Relaxed structures from a DFT study of these cases:
- MoCl5 adsorbed on a full inhibitor layer of octylphosphonic acid (bound by OctPO3H2 + OH* → PC8H18O3* + H2O; 4.1 per nm²) on amorphous SiO2 with 4.1 OH per nm²
- the reaction [C8H17O3P]H* + MoCl5 → [C8H17O3P]MoCl4* + HCl at a full inhibitor layer of octylphosphonic acid (bound by OctPO3H2 + OH* → PC8H18O3* + H2O; 4.1 per nm²) on amorphous SiO2 with 4.1 OH per nm²
- MoCl5 adsorbed on a full inhibitor layer of octylphosphonic acid (bound by OctPO3H2 + OH* → PC8H18O3* + H2O; 4.1 per nm²), less one molecule per cell, on amorphous SiO2 with 4.1 OH per nm²
- the reaction O-H* + MoCl5 → O-MoCl4* + HCl at a full inhibitor layer of octylphosphonic acid (bound by OctPO3H2 + OH* → PC8H18O3* + H2O; 4.1 per nm²), less one molecule per cell, on amorphous SiO2 with 4.1 OH per nm²
- the reaction [C8H17O3P]H* + MoCl5 → [C8H17O3P]MoCl4* + HCl at a full inhibitor layer of octylphosphonic acid (bound by OctPO3H2 + OH* → PC8H18O3* + H2O; 4.1 per nm²), less one molecule per cell, on amorphous SiO2 with 4.1 OH per nm²

They can include metastable forms and reference structures, such as a clean host or a free molecule. Learned potentials proposed many of the starting structures, and made any amorphous part.

A slab (C40Cl5H97MoO70P5Si29, net moment 1 μB), relaxed in r2SCAN+rVV10 with the first 34 atoms held:
247
Lattice="12.0481 0 0 -0.1842 12.0409 0 0 0 35" pbc="T T F"
H 6.495 8.504 6
H 1.397 2.37 6.221
H 5.891 4.253 6.189
H 11.44 11.547 6.236
O 0.269 11.591 6.618
O 0.771 2.226 6.933
O 8.161 3.645 7.092
H 10.633 4.226 7.212
Si 6.606 3.958 7.436
Si 6.571 8.685 7.449
Si 0.771 0.764 7.654
O 7.192 10.182 7.743
H 2.94 4.14 7.884
Si 9.444 3.98 8.027
O 5.941 2.668 8.147
O 7.549 7.546 8.092
O 5.076 8.57 8.086
O 2.237 0.405 8.21
O 6.488 5.182 8.481
O 9.145 0.083 8.704
O 11.695 0.874 8.784
O 9.067 5.368 8.81
O 3.884 10.753 8.875
O 9.703 2.679 8.951
Si 7.654 6.183 8.968
Si 7.948 10.878 9.001
Si 3.326 0.06 9.346
Si 10.2 1.178 9.301
Si 4.285 9.267 9.312
O 8.806 9.659 9.647
O 2.968 8.441 9.835
O 6.863 11.426 10.101
O 5.329 9.28 10.562
O 2.308 11.819 10.685
Si 2.998 4.294 9.326
O 2.939 5.887 9.477
O 4.468 1.174 9.668
Si 5.363 2.531 9.682
O 4.385 3.774 9.964
O 1.795 3.553 10.123
O 7.348 6.411 10.554
Si 2.815 7.025 10.584
O 6.517 2.65 10.848
O 10.291 1.092 10.908
Si 9.196 9.471 11.211
O 1.373 6.827 11.308
O 11.664 3.315 11.476
O 10.692 9.966 11.482
Si 1.236 3.311 11.625
O 4.121 7.014 11.563
O 8.987 3.2 11.719
O 8.983 7.976 11.742
Si 7.104 11.484 11.692
Si 10.4 2.404 11.865
Si 4.947 8.386 11.9
Si 7.659 7.072 12.001
Si 1.968 0.279 12.122
Si 7.572 2.48 12.081
O 8.231 10.421 12.084
O 7.825 0.881 12.165
O 1.789 1.891 12.181
O 0.299 11.768 12.319
O 6.386 7.979 12.505
O 1.627 4.576 12.588
O 5.816 11.137 12.609
Si 1.111 6.113 12.755
O 3.926 9.211 12.85
Si 11.409 10.574 12.788
Cl 4.41 2.716 13.174
O 7.958 6.089 13.241
O 2.709 11.584 13.244
O 10.64 1.893 13.371
O 11.64 6.121 13.357
O 0.19 9.331 13.386
O 7.372 2.855 13.684
H 4.224 3.908 13.705
O 1.883 7.164 13.741
Si 3.304 10.243 13.933
O 10.382 11.274 13.857
Si 5.887 11.211 14.23
Si 10.331 0.736 14.434
Si 1.102 8.443 14.387
O 6.25 0.691 14.616
O 3.909 5.256 14.615
O 7.169 10.294 14.696
Si 11.107 6.573 14.844
O 9.594 7.04 14.813
Si 7.42 1.754 14.883
O 6.284 5.856 14.949
Si 7.984 6.442 14.863
O 2.259 9.45 14.89
O 4.539 10.66 14.894
O 8.837 0.969 14.996
H 2.981 5.04 15.017
O 0.035 7.775 15.42
O 7.399 7.924 15.455
H 9.863 9.565 15.463
O 1.657 4.74 15.555
O 11.379 0.974 15.665
P 4.979 5.642 15.685
Cl 2.372 1.588 15.763
O 11.278 5.328 15.918
H 4.578 7.98 15.904
P 7.578 9.379 15.886
O 8.401 5.38 16.084
C 9.238 9.794 16.327
O 7.016 2.311 16.379
P 0.544 4.665 16.534
C 4.391 7.103 16.531
H 9.246 10.88 16.473
H 3.301 6.99 16.591
O 5.033 4.472 16.685
H 4.366 1.515 16.926
O 0.037 3.268 16.968
Mo 0.47 1.233 17.09
O 6.601 9.595 17.05
H 10.22 3.477 17.22
Cl 0.715 11.004 17.168
O 6.706 11.995 17.225
O 9.249 3.433 17.344
H 5.891 4.45 17.281
H 6.539 10.624 17.269
P 6.496 1.357 17.549
P 8.44 4.769 17.508
H 9.49 8.028 17.539
H 10.833 9.144 17.549
C 9.745 9.088 17.588
O 4.958 1.609 17.696
H 0.919 6.624 17.843
C 4.984 7.284 17.928
H 6.051 7.501 17.851
H 4.082 9.24 18.007
O 7.081 4.534 18.073
C 0.893 5.55 18.054
H 10.245 6.189 18.237
H 3.042 5.556 18.281
H 2.328 3.989 18.503
H 4.907 6.346 18.482
Cl 10.717 1.049 18.606
C 2.182 5.05 18.718
H 0.047 5.369 18.722
C 9.344 5.769 18.688
C 4.276 8.404 18.687
H 9.358 10.808 18.787
C 9.241 9.725 18.881
Cl 1.781 1.576 18.974
H 8.691 6.603 18.963
H 3.292 8.036 19.008
H 8.17 9.535 18.997
H 8.162 2.05 19.069
C 7.104 1.8 19.164
H -0.113 8.818 19.343
H 6.576 2.693 19.5
H 5.961 9.428 19.517
H 10.341 4.101 19.653
H 11.71 10.482 19.818
C 9.686 4.934 19.935
C 5.069 8.91 19.888
H 7.432 11.872 19.885
H 5.902 0.172 19.958
C 6.89 0.613 20.122
C 9.97 9.26 20.139
C 11.482 9.452 20.115
C 2.165 5.235 20.23
H 8.768 4.479 20.323
H 6.019 7.019 20.3
H 9.74 8.21 20.331
H 4.48 9.662 20.426
H 2.119 6.304 20.484
H 3.367 3.514 20.649
H 1.243 4.788 20.625
H 4.292 5.001 20.554
H 11.211 6.297 20.601
H 2.063 8.817 20.656
C 3.351 4.576 20.924
C 5.513 7.819 20.855
H 9.593 0.167 21.034
C 10.35 5.765 21.025
H 9.563 9.815 20.994
H 1.772 10.46 21.176
H 8.566 2.477 21.331
H 4.635 7.355 21.324
H 9.656 6.541 21.365
H 7.3 8.853 21.439
C 0.096 9.14 21.449
C 1.594 9.412 21.448
H -0.063 12.027 21.412
H 10.976 2.135 21.473
C 6.995 1.024 21.591
H -0.078 8.091 21.71
H 6.194 1.741 21.804
H 1.429 2.087 21.888
H 11.447 4.134 21.906
C 6.468 8.327 21.926
C 9.515 0.675 22.001
C 8.332 1.638 21.997
H 6.797 0.143 22.212
C 10.803 4.957 22.231
H 7.468 6.444 22.156
H 11.667 9.729 22.241
C 10.822 1.406 22.277
C 0.008 0.522 22.36
C 3.281 4.701 22.441
C 1.275 1.317 22.648
H 5.965 9.074 22.555
H 2.161 0.677 22.653
H 9.932 4.486 22.705
H 3.409 5.753 22.727
H 4.141 2.789 22.827
H 2.273 4.417 22.772
H 0.432 6.173 22.786
C 7.023 7.212 22.801
C 2.255 9.1 22.784
H 3.331 9.287 22.758
H 9.165 11.934 22.754
H 5.31 4.099 22.872
H 8.231 2.074 22.997
H 2.106 8.051 23.059
H 11.729 11.803 23.137
H 10.726 1.987 23.204
C 4.29 3.819 23.168
C 11.556 5.803 23.249
H 6.197 6.721 23.326
H 8.9 8.179 23.29
H 10.962 6.69 23.494
H 1.217 1.814 23.621
H 1.829 9.711 23.584
C 8.059 7.704 23.803
H 0.334 4.095 24.253
H 8.457 6.888 24.41
C 11.911 5.048 24.523
H 7.627 8.445 24.48
C 4.163 3.862 24.69
H 1.741 6.008 24.918
H 4.153 6.034 24.892
H 3.112 3.697 24.958
H 4.721 3.026 25.122
H 10.991 4.792 25.062
H 0.076 7.851 25.091
H 5.729 5.286 25.153
C 4.655 5.161 25.316
C 0.797 5.827 25.445
C 0.22 7.155 25.921
H 1.047 5.207 26.312
H 4.479 5.175 26.393
H 11.297 7.01 26.403
H 0.881 7.639 26.641

A slab (C40Cl4H96MoO70P5Si29, net moment 1 μB), relaxed in r2SCAN+rVV10 with the first 34 atoms held:
245
Lattice="12.0481 0 0 -0.1842 12.0409 0 0 0 35" pbc="T T F"
H 6.495 8.504 6
H 1.397 2.37 6.221
H 5.891 4.253 6.189
H 11.44 11.547 6.236
O 0.269 11.591 6.618
O 0.771 2.226 6.933
O 8.161 3.645 7.092
H 10.633 4.226 7.212
Si 6.606 3.958 7.436
Si 6.571 8.685 7.449
Si 0.771 0.764 7.654
O 7.192 10.182 7.743
H 2.94 4.14 7.884
Si 9.444 3.98 8.027
O 5.941 2.668 8.147
O 7.549 7.546 8.092
O 5.076 8.57 8.086
O 2.237 0.405 8.21
O 6.488 5.182 8.481
O 9.145 0.083 8.704
O 11.695 0.874 8.784
O 9.067 5.368 8.81
O 3.884 10.753 8.875
O 9.703 2.679 8.951
Si 7.654 6.183 8.968
Si 7.948 10.878 9.001
Si 3.326 0.06 9.346
Si 10.2 1.178 9.301
Si 4.285 9.267 9.312
O 8.806 9.659 9.647
O 2.968 8.441 9.835
O 6.863 11.426 10.101
O 5.329 9.28 10.562
O 2.308 11.819 10.685
Si 2.987 4.296 9.325
O 2.937 5.888 9.469
O 4.467 1.172 9.664
Si 5.351 2.532 9.677
O 4.368 3.767 9.974
O 1.787 3.552 10.124
O 7.363 6.419 10.551
Si 2.824 7.023 10.583
O 10.284 1.087 10.909
O 6.468 2.656 10.877
Si 9.219 9.49 11.21
O 1.386 6.82 11.311
O 11.709 3.248 11.515
O 4.141 7.006 11.546
O 10.709 10.018 11.477
Si 1.282 3.299 11.646
O 8.987 3.192 11.734
O 9.012 7.99 11.736
Si 7.106 11.479 11.692
Si 10.403 2.387 11.88
Si 4.963 8.376 11.897
Si 7.687 7.082 11.993
Si 2.014 0.291 12.137
Si 7.561 2.481 12.07
O 8.244 10.429 12.084
O 7.818 0.884 12.153
O 1.962 1.922 12.207
O 0.323 11.835 12.359
O 6.409 7.984 12.493
O 1.655 4.576 12.591
O 5.821 11.121 12.606
Si 1.13 6.11 12.762
Si 11.427 10.617 12.791
O 3.938 9.184 12.857
O 7.989 6.085 13.217
O 2.753 11.566 13.234
O 10.615 1.893 13.392
O 11.656 6.109 13.354
O 0.207 9.365 13.376
O 7.243 2.864 13.645
O 1.89 7.175 13.741
Si 3.317 10.217 13.938
O 10.377 11.288 13.857
Si 5.873 11.218 14.228
Si 10.274 0.737 14.444
O 4.018 5.041 14.423
Si 1.098 8.453 14.38
O 6.144 0.726 14.563
O 7.183 10.348 14.703
Si 7.338 1.762 14.849
H 3.109 4.814 14.777
Si 7.986 6.433 14.843
Si 11.113 6.56 14.839
O 9.601 7.027 14.803
O 8.751 0.966 14.93
O 6.312 5.828 14.91
O 2.258 9.452 14.894
O 4.55 10.626 14.903
O 0.026 7.781 15.402
O 7.393 7.94 15.374
O 1.673 4.704 15.53
P 4.969 5.527 15.547
H 9.883 9.516 15.463
O 11.265 0.992 15.711
Cl 2.29 1.535 15.675
H 4.435 7.841 15.701
O 11.292 5.317 15.911
P 7.583 9.377 15.853
O 8.4 5.407 16.097
C 9.245 9.76 16.312
O 6.972 2.303 16.355
H 3.208 6.803 16.418
C 4.29 6.973 16.352
P 0.567 4.647 16.512
H 9.278 10.845 16.461
O 5.041 4.391 16.591
H 4.306 1.518 16.885
O 0.045 3.256 16.976
O 6.612 9.564 17.027
Mo 0.426 1.229 17.088
Cl 0.576 10.973 17.116
H 10.195 3.476 17.211
H 5.867 4.416 17.212
H 6.513 10.583 17.24
O 6.622 11.979 17.161
O 9.224 3.424 17.319
P 6.433 1.34 17.51
P 8.42 4.763 17.506
H 10.784 8.985 17.543
H 5.951 7.449 17.645
H 9.338 8.007 17.566
C 9.696 9.037 17.586
O 4.898 1.609 17.654
C 4.889 7.216 17.738
H 0.998 6.602 17.815
H 3.997 9.179 17.792
C 0.92 5.531 18.032
O 7.057 4.525 18.056
H 10.224 6.176 18.24
H 3.065 5.403 18.258
H 4.835 6.295 18.323
C 4.175 8.345 18.48
H 2.243 3.902 18.551
Cl 10.747 1.108 18.685
C 2.175 4.979 18.719
H 0.055 5.392 18.686
C 9.332 5.744 18.696
H 9.458 10.816 18.745
H 3.184 7.988 18.789
Cl 1.849 1.46 18.901
C 9.257 9.747 18.865
H 8.109 1.976 19.043
H 8.674 6.569 18.987
H 8.175 9.644 18.993
C 7.041 1.768 19.127
H -0.134 8.757 19.332
H 5.846 9.381 19.33
H 6.546 2.684 19.449
H 10.354 4.08 19.642
C 4.956 8.855 19.691
H 11.731 10.431 19.791
H 5.761 0.191 19.905
C 9.69 4.903 19.932
H 7.28 11.827 19.876
C 6.762 0.596 20.089
H 5.907 6.965 20.109
C 9.962 9.26 20.129
C 11.479 9.41 20.1
C 2.177 5.225 20.222
H 4.356 9.601 20.224
H 8.78 4.435 20.324
H 9.698 8.218 20.324
H 2.191 6.303 20.434
H 1.236 4.844 20.64
H 4.291 4.909 20.553
H 11.207 6.275 20.597
H 2.053 8.762 20.618
H 3.305 3.464 20.691
C 5.405 7.769 20.661
C 3.333 4.534 20.935
H 9.443 0.166 21.007
C 10.348 5.74 21.022
H 9.572 9.831 20.98
H 4.532 7.309 21.141
H 1.773 10.41 21.131
H 7.204 8.796 21.228
H 8.413 2.473 21.337
H 9.649 6.512 21.358
C 0.097 9.101 21.433
C 1.597 9.364 21.413
H 11.816 12.019 21.369
H 10.811 2.143 21.485
C 6.842 1.016 21.557
H 6.045 1.742 21.748
H -0.083 8.056 21.705
C 6.37 8.281 21.722
H 1.262 2.083 21.809
H 11.459 4.122 21.91
C 9.361 0.661 21.982
C 8.176 1.622 21.986
H 7.377 6.402 21.961
H 6.621 0.141 22.179
C 10.801 4.937 22.231
H 11.68 9.702 22.223
C 11.906 0.513 22.32
C 10.666 1.392 22.269
H 5.878 9.036 22.348
C 3.272 4.706 22.447
H 2.017 0.681 22.566
C 1.127 1.316 22.577
C 6.921 7.167 22.602
H 9.932 4.454 22.696
H 3.393 5.767 22.697
C 2.275 9.059 22.741
H 3.351 9.244 22.697
H 9.011 11.908 22.722
H 2.268 4.424 22.794
H 0.411 6.17 22.807
H 4.152 2.815 22.899
H 5.309 4.137 22.88
H 8.066 2.041 22.993
H 2.129 8.012 23.025
H 6.091 6.67 23.115
H 8.783 8.148 23.123
H 11.602 11.793 23.1
H 10.573 1.948 23.212
C 4.294 3.86 23.197
C 11.533 5.79 23.257
H 1.087 1.819 23.548
H 10.927 6.671 23.494
H 1.862 9.676 23.543
C 7.941 7.659 23.62
H 8.341 6.841 24.224
H 0.314 4.09 24.272
H 7.494 8.388 24.301
C 11.879 5.039 24.536
C 4.183 3.962 24.718
H 4.09 6.139 24.838
H 3.142 3.771 25.006
H 1.698 6.01 24.957
H 10.954 4.774 25.063
H 5.698 5.465 25.097
H 0.025 7.846 25.098
H 4.776 3.166 25.177
C 4.634 5.303 25.284
C 0.747 5.826 25.47
C 0.158 7.154 25.931
H 0.987 5.21 26.342
H 4.476 5.352 26.363
H 11.229 7.007 26.4
H 0.807 7.642 26.66

A slab (C40Cl4H96MoO70P5Si29, net moment 1 μB), relaxed in r2SCAN+rVV10 with the first 34 atoms held:
245
Lattice="12.0481 0 0 -0.1842 12.0409 0 0 0 35" pbc="T T F"
H 6.495 8.504 6
H 1.397 2.37 6.221
H 5.891 4.253 6.189
H 11.44 11.547 6.236
O 0.269 11.591 6.618
O 0.771 2.226 6.933
O 8.161 3.645 7.092
H 10.633 4.226 7.212
Si 6.606 3.958 7.436
Si 6.571 8.685 7.449
Si 0.771 0.764 7.654
O 7.192 10.182 7.743
H 2.94 4.14 7.884
Si 9.444 3.98 8.027
O 5.941 2.668 8.147
O 7.549 7.546 8.092
O 5.076 8.57 8.086
O 2.237 0.405 8.21
O 6.488 5.182 8.481
O 9.145 0.083 8.704
O 11.695 0.874 8.784
O 9.067 5.368 8.81
O 3.884 10.753 8.875
O 9.703 2.679 8.951
Si 7.654 6.183 8.968
Si 7.948 10.878 9.001
Si 3.326 0.06 9.346
Si 10.2 1.178 9.301
Si 4.285 9.267 9.312
O 8.806 9.659 9.647
O 2.968 8.441 9.835
O 6.863 11.426 10.101
O 5.329 9.28 10.562
O 2.308 11.819 10.685
Si 3.01 4.293 9.324
O 3.047 5.893 9.442
O 4.478 1.163 9.665
Si 5.371 2.521 9.686
O 4.372 3.744 9.986
O 1.786 3.619 10.146
Si 2.836 7.016 10.546
O 7.365 6.427 10.557
O 10.28 1.057 10.904
O 6.494 2.672 10.874
O 1.371 6.782 11.191
Si 9.209 9.483 11.204
O 10.707 10.015 11.378
O 11.711 3.2 11.524
O 4.116 7.023 11.585
O 9.024 3.162 11.745
Si 1.271 3.311 11.655
Si 7.098 11.466 11.701
O 9.007 7.99 11.759
Si 10.418 2.323 11.919
Si 4.957 8.417 11.913
Si 7.685 7.074 12.016
Si 1.994 0.319 12.118
O 7.802 0.875 12.125
Si 7.587 2.473 12.073
O 8.235 10.412 12.087
O 1.989 1.951 12.21
O 0.288 11.893 12.269
O 6.386 7.972 12.502
O 1.585 4.599 12.619
Si 1.043 6.135 12.644
O 5.828 11.1 12.642
H 4.488 5.666 12.746
Si 11.439 10.628 12.674
O 3.898 9.217 12.84
O 11.549 6.211 13.146
O 7.985 6.086 13.244
O 0.318 9.401 13.158
O 4.604 4.865 13.293
O 2.687 11.607 13.262
O 10.651 1.794 13.411
O 1.815 7.177 13.642
O 7.315 2.85 13.651
O 10.391 11.182 13.779
Si 3.271 10.245 13.931
Si 1.048 8.486 14.262
Si 5.845 11.236 14.272
Si 10.289 0.609 14.455
O 6.129 0.751 14.569
Si 11.155 6.495 14.721
O 8.717 0.812 14.791
Si 7.39 1.726 14.839
P 4.999 5.085 14.806
O 7.103 10.318 14.792
O 6.189 6.049 14.873
Si 7.926 6.339 14.908
O 2.189 9.467 14.861
O 4.489 10.66 14.901
O 9.616 6.648 14.969
H 2.832 6.036 15.089
O -0.112 7.872 15.213
O 5.246 3.716 15.377
O 7.581 7.944 15.407
O 11.915 5.289 15.54
H 9.813 9.969 15.568
C 3.687 5.875 15.74
H 4.304 7.955 15.741
O 11.172 0.655 15.791
P 7.571 9.366 15.931
H 11.128 1.568 16.182
O 8.091 5.287 16.206
H 4.843 2.552 16.348
O 7.219 2.138 16.426
O 10.82 3.148 16.353
C 9.168 9.936 16.448
H 3.369 5.13 16.472
C 4.062 7.169 16.463
Cl 2.005 0.997 16.628
P 11.687 4.279 16.737
H 5.801 4.226 16.84
H 2.003 7.681 16.75
H 9.008 10.972 16.773
O 4.832 1.889 17.104
O 1.12 3.833 17.093
H 4.963 7.011 17.06
H 10.098 8.137 17.122
O 6.565 9.443 17.102
O 6.188 11.895 17.221
H 6.329 10.425 17.3
P 6.269 1.327 17.424
C 2.912 7.607 17.356
H 3.557 9.668 17.445
H 11.565 10.372 17.49
H 10.337 5.929 17.646
C 9.806 9.096 17.555
O 6.085 4.719 17.656
P 7.635 5.021 17.699
C 11.093 5.277 18.094
H 2.715 6.805 18.077
H 7.098 7.33 18.075
C 3.128 8.911 18.114
H 0.471 6.894 18.206
C 11.008 9.774 18.22
Mo 1.97 2.49 18.254
H 9.063 8.892 18.329
O 8.445 3.988 18.36
H 2.151 9.305 18.424
H 8.742 6.893 18.528
C 7.7 6.574 18.583
H 11.694 8.997 18.572
H 10.539 4.608 18.752
C 0.093 6.089 18.842
Cl 3.356 4.124 18.94
H 8.747 1.362 19.114
C 6.63 1.744 19.111
H 0.955 5.461 19.078
H 5.02 8.5 19.089
H 10.046 11.516 19.069
H 6.707 2.826 19.202
Cl 0.073 2.413 19.436
C 3.993 8.769 19.362
C 10.596 10.632 19.413
H 7.57 11.999 19.517
H 5.727 1.42 19.645
H 4.434 10.858 19.599
C 7.863 1.035 19.672
H 0.385 11.716 19.73
Cl 2.97 1.111 19.794
H 10.807 7.396 19.921
H 3.606 7.942 19.973
H 9.89 10.056 20.029
H 6.216 6.348 20.143
C 7.301 6.47 20.057
C 11.598 6.667 20.14
C 3.989 10.046 20.189
H 7.353 8.604 20.343
C 11.756 11.069 20.295
H 1.136 8.104 20.382
H 2.946 10.343 20.364
H 7.758 5.578 20.498
H 0.3 10.19 20.578
H 11.122 5.867 20.722
H 8.852 7.785 20.729
H 8.294 3.446 20.81
C 7.762 7.705 20.823
C 0.634 7.328 20.976
H 9.782 2.605 21.137
C 8.052 1.331 21.162
H 1.408 6.587 21.214
H 10.817 0.578 21.27
C 8.729 2.667 21.443
H 5.757 9.719 21.363
C 4.7 9.945 21.529
H 8.637 0.528 21.621
C 11.281 11.782 21.554
H 7.074 1.308 21.659
H 5.178 0.032 21.819
H 1.136 0.982 21.881
H 11.384 8.688 22.013
H 4.288 9.099 22.092
H 10.644 11.096 22.133
C 7.403 7.709 22.301
C 0.095 7.935 22.262
C 0.534 0.264 22.445
H 6.314 7.725 22.419
C 4.575 11.218 22.355
H 9.218 5.119 22.536
H 7.768 9.819 22.509
H 1.707 9.33 22.552
H 3.526 11.449 22.563
H 1.024 11.481 22.702
H 7.746 6.776 22.765
H 11.622 7.158 22.833
C 8.646 3.076 22.907
H 9.117 8.808 22.988
C 8.022 8.891 23.037
H 10.532 4.102 23.09
C 1.165 8.573 23.135
H 7.595 3.256 23.167
C 9.465 4.316 23.242
H 5.097 11.135 23.311
H 1.912 7.817 23.411
H 11.399 1.76 23.473
H 8.973 2.243 23.543
C 0.008 0.92 23.715
H 8.704 11.539 23.79
H 11.87 9.932 24.109
H 11.475 0.213 24.313
H 0.819 1.298 24.34
H 9.86 6.864 24.352
C 0.597 9.211 24.395
C 7.59 8.989 24.495
H 6.522 9.236 24.537
C 9.246 4.808 24.668
H 2.149 10.699 24.674
H 7.22 11.747 24.718
H 8.184 5.042 24.804
C 8.267 11.437 24.785
H 11.154 5.809 24.919
C 10.087 6.028 25.018
H 7.694 8.002 24.962
H 0.089 8.443 24.989
C 1.655 9.905 25.241
H 9.439 9.71 25.318
C 8.384 10.009 25.308
H 8.965 0.102 25.44
H 9.469 3.993 25.365
H 2.428 9.2 25.556
H 9.91 6.363 26.041
H 1.226 10.354 26.138
H 8.048 9.975 26.349
